Simulation summary

r2SCAN+rVV10 gives a-Ge34Sb36Te30 (remark: a learned potential made the glass) a harmonic heat capacity (500 K) of 0.231 J/(g K) and a harmonic heat capacity (600 K) of 0.232 J/(g K).

r2SCAN+rVV10 gives amorphous As7Ge7Te63S23 (remark: a learned potential made the glass; the alloy has partly unmixed) a harmonic heat capacity (100 K) of 0.188 J/(g K), a harmonic heat capacity (150 K) of 0.215 J/(g K), a harmonic heat capacity (200 K) of 0.229 J/(g K), a harmonic heat capacity (250 K) of 0.237 J/(g K), a harmonic heat capacity (300 K) of 0.242 J/(g K) and a harmonic heat capacity (400 K) of 0.247 J/(g K).

r2SCAN+rVV10 predicts that a-B–C–N–H (20 at.% B, 38 at.% C, 18 at.% N and 24 at.% H, 3.118 g/cc) (remark: a learned potential made the glass; the glass is under strong stress) has a harmonic heat capacity (100 K) of 0.0732 J/(g K), a harmonic heat capacity (150 K) of 0.196 J/(g K), a harmonic heat capacity (200 K) of 0.356 J/(g K), a harmonic heat capacity (250 K) of 0.536 J/(g K), a harmonic heat capacity (300 K) of 0.722 J/(g K) and a harmonic heat capacity (400 K) of 1.07 J/(g K).

r2SCAN+rVV10 predicts that amorphous As2S3 (remark: a learned potential made the glass) has a harmonic heat capacity (500 K) of 0.488 J/(g K) and a harmonic heat capacity (600 K) of 0.494 J/(g K).